First-principles data

crystal & symmetry & functional & formation energy [eV per atom] \\
\hline
PtInGe & F-43m & r2SCAN & -0.42 \\